[r2SCAN+rVV10] In2O3 (amorphous), reaction In-O + H2 → In-H + H-O of one molecule with one In-O bond, at one 2.13 Å bond picked for a low transition state, with the attacked In bonded to 5 O, and the leaving O to 4 In at angles of 102°, 112° and 141° to the bond, in the product (remark: a learned potential made the glass; other bonds change too; reducing the cations instead may be far more favourable): interatomic distance from the attacked In center to the leaving-group O = 3.46 Å, r(In_attacked–H_mol) for the molecule's attacking atom = 1.90 Å, attacking hydrogen–transferred hydrogen separation = 1.20 Å, O(leaving)–H(transferred) distance = 1.02 Å